At the r2SCAN+rVV10 level, a surface Mo atom (bonded to 10 Mo, and to O and C of the adsorbate; 0.1 Å above the adsorbate-free surface's top heavy atom; one of 3 alike) beside intact adsorbed W(CO)6 on Mo(110) (clean surface) (0.89 nm⁻² coverage) (remark: partly dissociated, with a bond stretched by over 18%) shows a minimum Mo–Mo bond length of 2.65 Å, a largest bond length d(Mo–Mo) of 3.30 Å, a d(Mo–O_ads) of 2.12 Å and a d(Mo–C_ads) of 2.30 Å.